{"compound": "monoclinic ordered SnS₁.₅Se₀.₅", "space_group": "#8", "system": "2D form, 2 monolayers", "method": "HSE06@PBE", "remark": "doubtful", "ionization potential [eV]": 6.6}
{"compound": "SrS", "system": "(110)-oriented slab, thickness ~8 Å, Ba replacing the outermost Sr atoms", "method": "GGA-PBEsol", "ionization potential [eV]": 3.6}
{"compound": "orthorhombic Pb₂ZrTiO₆ (010) surface", "space_group": "#38", "system": "12.0-Å-thick slab", "method": "BLYP", "ionization potential [eV]": 5.1}
{"compound": "Hf4S4TeSe3", "system": "sheet", "method": "HSE", "ionization potential [eV]": 5.9}
{"compound": "monoclinic ZnSnAsP (010) surface", "space_group": "#9", "system": "4.1-Å-thick slab", "method": "LDA", "ionization potential [eV]": 5.4}
{"compound": "monoclinic ordered ZrS₀.₅Se₁.₅", "space_group": "#8", "system": "2D form, 2 monolayers", "method": "PBE0@PBE", "ionization potential [eV]": 6.5}
{"compound": "Janus SnSSe", "space_group": "P3m1", "system": "sheet, 4 layers", "method": "GGA-PBEsol", "remark": "doubtful", "ionization potential [eV]": 6.4}
{"compound": "tetragonal LaAgOS (100) surface", "space_group": "#129", "system": "8.2-Å-thick slab", "method": "PBE+D3(BJ)", "ionization potential [eV]": 4.1}
{"compound": "zincblende Sn₀.₅Ge₀.₅ (110) surface", "system": "d_slab = 6.5 Å, hydrogen termination", "method": "r²SCAN", "ionization potential [eV]": 4.8}
{"compound": "orthorhombic Ge₂NI", "space_group": "#31", "system": "2D form, 2 monolayers", "method": "LDA", "ionization potential [eV]": 5.3}
{"compound": "β-GaS", "system": "2D form, layer number N = 1", "method": "optB88-vdW", "ionization potential [eV]": 6.4, "experiment": "GaS (P63/mmc): ionisation energy = 6.5 eV"}
{"compound": "CuI", "space_group": "P3m1", "system": "sheet, 2 layers", "method": "HSE", "ionization potential [eV]": 5.6, "experiment": "CuI (F-43m): ionisation energy = 6 eV (photoemission threshold)"}
{"compound": "rhombohedral YScAl₂N₄ (112̄0) surface", "space_group": "#166", "system": "7.8-Å-thick slab", "method": "GGA-PBEsol", "ionization potential [eV]": 3.4}
{"compound": "Al₅In₃Ga₄Te₂Se₁₀", "system": "2D form", "method": "GGA-PBE", "remark": "doubtful", "ionization potential [eV]": 5.6}
{"compound": "orthorhombic Al₄BSb₅ (100) surface", "space_group": "#44", "system": "8.4-Å-thick slab", "method": "GGA-PBE", "ionization potential [eV]": 4.8}
{"compound": "tetragonal GaAl₂P₃ (100) surface", "space_group": "#119", "system": "3.9-Å-thick slab", "method": "r²SCAN", "ionization potential [eV]": 6.1}
{"compound": "galena (PbS)", "system": "(110) facet, 10.6-Å-thick slab", "method": "HSE", "ionization potential [eV]": 4.6, "experiment": "PbS (Fm-3m): ionisation energy = 5 eV (photoemission threshold)"}
{"compound": "InGaS2", "space_group": "R3m", "system": "sheet, 2 layers", "method": "rev-vdW-DF2", "remark": "doubtful", "ionization potential [eV]": 5.9}
{"compound": "Al5P3N2", "space_group": "R3m", "system": "(11-20) surface, 3.6 Å film", "method": "GGA-PBE", "ionization potential [eV]": 5.6}
{"compound": "1T-HfSe₂", "system": "2D form, 2 monolayers", "method": "PBE+rVV10L", "ionization potential [eV]": 5.5}
{"compound": "rhombohedral ordered Rb₀.₅K₀.₅Cl (112̄0) surface", "space_group": "#166", "system": "4.5-Å-thick slab", "method": "PBE0@PBE", "ionization potential [eV]": 7.4}
{"compound": "GeSe", "system": "2D form, in-plane strain εxx = εyy = +0.75%", "method": "LDA", "ionization potential [eV]": 5.1}
{"compound": "trigonal ordered HgSe₀.₅Te₀.₅ (112̄0) surface", "space_group": "#156", "system": "4.5-Å-thick slab", "method": "HSE", "ionization potential [eV]": 5.7}
{"compound": "monoclinic Ga₄Te₂SeS", "space_group": "#8", "system": "2D form, 3 monolayers", "method": "LDA", "remark": "doubtful", "ionization potential [eV]": 5.2}